Simulation summary

Within r²SCAN+SOC, Ta<sub>4</sub>VN<sub>5</sub> in P-6m2 is found to have a formation enthalpy of -1.29 eV atom⁻¹.

Within SCAN+rVV10, Ni5SiAs in P4/mmm is found to have a density of electronic states g(E) within roughly 0.2 eV on either side of the Fermi level of 0.522 states/eV per atom.

Within r²SCAN+rVV10, Ca<sub>2</sub>Bi<sub>2</sub>O<sub>7</sub> in P-1 is found to have a formation enthalpy of -1.77 eV atom⁻¹.

Within PBEsol, NaZr<sub>2</sub>BiTe<sub>2</sub> in R-3m (at 4.5 GPa) is found to have a density of electronic states g(E) within roughly 0.2 eV on either side of the Fermi level of 0.449 states/eV per atom.

Within TASK, Ga<sub>3</sub>AlP<sub>3</sub>Sb in Amm2 is found to have a hole effective mass m<sub>h</sub>* harmonically averaged over directions of 0.246 m0.

Cd<sub>2</sub>Zn<sub>4</sub>S<sub>3</sub>Se<sub>3</sub> in P3m1 (+1% biaxial strain in the (10-10) plane) was studied in PET-OMAD-S (machine-learned potential) (remark: without LO-TO splitting), where its highest phonon wavenumber at q = 0 (without LO–TO splitting) equals 315 cm^-1.

Within PBEsol, LiAuTe in P63mc is found to have an isotropic shear modulus μ (Hill approximation) of 13.48 GPa, a polycrystalline Young's modulus (Hill) of 37.58 GPa, a second-order elastic constant C<sub>11</sub> of 84.06 GPa, a second-order elastic constant C<sub>12</sub> of 62.63 GPa, a second-order elastic constant C<sub>13</sub> of 36.75 GPa and a second-order elastic constant C<sub>33</sub> of 90.98 GPa.

Zr4AuIn3 in P4/mmm was studied in SevenNet-l3i5 (machine-learned potential), where its second-order elastic constant C<sub>44</sub> equals 46.19 GPa, its Poisson's ratio (Voigt–Reuss–Hill average) equals 0.379, its speed of sound (longitudinal, polycrystalline) equals 3.887 km/s, its isotropic aggregate V<sub>S</sub> equals 1.718 km/s and its Debye temperature from elastic wave velocities equals 206.6 K.

ZnHg<sub>3</sub>S<sub>3</sub>Te in Pmn2<sub>1</sub> was studied in PBEsol, where its isotropic shear modulus μ (Hill approximation) equals 17.44 GPa, its polycrystalline Young's modulus (Hill) equals 47.48 GPa, its Poisson's ratio (Voigt–Reuss–Hill average) equals 0.361, its speed of sound (longitudinal, polycrystalline) equals 3.341 km/s, its isotropic aggregate V<sub>S</sub> equals 1.556 km/s and its Debye temperature from elastic wave velocities equals 176.8 K.

Sr<sub>4</sub>ZnMg in P4/mmm was studied in HSE12s, where its atomic volume equals 41.4 Å3/atom.

MgLa<sub>2</sub>ZrO<sub>6</sub> in C2/m was studied in PBEsol, where its atomic volume equals 13.0 Å3/atom.

CaInCl3 in Cmcm (on the lattice of CaInBr3) was studied in evGW0@PBEsol, where its calculated minimum vertical band gap equals 5.584 eV.

Within optB86b-vdW, Al5PSb4 in R3m is found to have a calculated VBM–CBM gap of 0.33 eV.

Within MACE-MPA-0 (machine-learned potential), Ta<sub>3</sub>In in Pm-3n is found to have an atomic volume of 18.6 Å3/atom.

Na<sub>8</sub>SF<sub>6</sub> in R-3 was studied in r²SCAN, where its atomic volume equals 15.5 Å3/atom.

Within PBEsol, Zr<sub>2</sub>AlC MAX phase in P6<sub>3</sub>/mmc is found to have an atomic volume of 17.0 Å3/atom.